DFT results

Crystal & Symmetry & Case & Method & Remark & Highest zone-center phonon frequency [cm⁻¹] \\
\hline
RhPt & Pm-3m & - & MACE-MPA-0 (machine-learned potential) & without LO-TO splitting & 161 \\
CsRbSn2O3 & R-3m & -2.4% biaxial strain in the (10-10) plane & GGA-PBEsol & without LO-TO splitting & 684 \\